First-principles data

With DFT (PBE), we obtain for the (100) surface of Ga4AlAs4Sb in Imm2 (4.1 Å thin film) an average nearest-neighbor distance ⟨d_NN⟩ of 2.451 Å, an extent of the slab's atomic coordinates along the surface normal of 3.022 Å and a shortest nearest-neighbor distance of 2.422 Å.
With DFT (PBE), we obtain for the (100) surface of Re2SiGe in P21 (9.7 Å film) an average nearest-neighbor distance ⟨d_NN⟩ of 2.480 Å, an extent of the slab's atomic coordinates along the surface normal of 8.702 Å and a shortest nearest-neighbor distance of 2.441 Å.
Calculations on the (100) surface of InGa2As3 in Imm2 (6.1 Å thin film) with DFT (LDA) yield an average nearest-neighbor distance ⟨d_NN⟩ of 2.460 Å, an extent of the slab's atomic coordinates along the surface normal of 4.679 Å and a shortest nearest-neighbor distance of 2.412 Å.
Calculations on the (110) surface of L10 FeNi in P4/mmm (7.0 Å thin film) with DFT (PBEsol) yield an average nearest-neighbor distance ⟨d_NN⟩ of 2.446 Å, an extent of the slab's atomic coordinates along the surface normal of 5.277 Å and a shortest nearest-neighbor distance of 2.435 Å.